DFT-r2SCAN gives OsRh₃₁Ge₁₆(1 1 0) (space group Pm) a r²SCAN adsorption energy of H₂O of -0.55 eV, a r²SCAN adsorption energy of NH₃ of -1.00 eV and a H₂O adsorption energy minus NH₃ adsorption energy with the r2SCAN meta-GGA functional of 0.45 eV. r²SCAN+rVV10 predicts that RbScTe₂ (space group R-3m) has an enthalpy of formation of -1.5 eV atom⁻¹. the study of adsorption in HSE06+D4 (starting from r²SCAN's structures) gives Bi₁₂MnO₂₀(1 1 0) (space group I222) (slab: large) an E_ads of OH (HSE06+D4) of 0.16 eV. r²SCAN+rVV10 predicts that zinc-blende ruthenium carbide has a total magnetic moment per atom of 0.0 μB/atom. r²SCAN+rVV10 gives U(HPO₃)₂ (uranium(IV) phosphite) (space group P-3m1) a computed band gap of 1.1 eV. DFT-HSE06 gives Pr₃Al₃V₂O₁₂ (space group Ia-3d) an enthalpy of formation of -3.2 eV atom⁻¹. DFT-r2SCAN gives PdHf₈Ti₁₅O₄₈ (space group Cm) a mass density of 6.08 g/cc, a signed distance to the hull of all other phases (positive above) of 52 meV/atom and an energy of cohesion of 6.95 eV atom⁻¹. r²SCAN+rVV10 gives CsPd₂Sb₂ (space group I4/mmm) a mass density of 6.68 g/cc, a signed distance to the hull of all other phases (positive above) of 66 meV/atom, an energy of cohesion of 3.51 eV atom⁻¹ and a DOS at the Fermi level of 0.47 per eV per atom.